Calculated properties

compound, symmetry, case, theory, remark, total (electronic + ionic) dielectric constant
rhombohedral ZnAl₂SnO₆, No. 146, -, DFT (PBEsol), -, 13.1
rhombohedral Rb₃LuCl₆, No. 148, -, DFT (PBEsol), -, 6.1
tetragonal Cs₂TeO₄, No. 139, -, DFT (PBEsol), -, 19.8
brownmillerite Sr2In2O5, Ima2, -2.4% biaxial strain in the (100) plane, DFT (PBEsol), doubtful, 13.8